DFT results

Calculations on V14MoRh in P4/mmm, No. 123 with r2SCAN yield a V–V nearest-neighbor distance of 2.58 Å, a minimum vanadium–molybdenum bond distance d_min of 2.60 Å and a minimum vanadium–rhodium bond distance d_min of 2.60 Å.

With r2SCAN+rVV10, we obtain for Tl2ZnBr4 in P21/m a minimum zinc–bromine bond distance d_min of 2.38 Å and a minimum thallium–bromine bond distance d_min of 3.25 Å.